First-principles data

scandium antimonide (Sc4Sb3) (I-43d, #220) by r²SCAN => elastic modulus c11 139 GPa, elastic modulus c12 44.6 GPa, elastic modulus c44 35.8 GPa
nickel aluminum germanide (NiAlGe) (P4/nmm, #129) by r²SCAN => g(EF) 0.33 per eV per atom
hexagonal perovskite Ba3YbRu2O9 by r²SCAN => mean Bader charge on barium atoms 1.61 e, mean Bader charge on ytterbium atoms 2.08 e, mean Bader charge on ruthenium atoms 1.94 e, mean Bader charge on oxygen atoms -1.20 e
strontium scandium tin oxide (Sr2ScSnO6) (Fm-3m, #225) by r²SCAN => site-resolved magnetic moment (O) 0.17 μ_B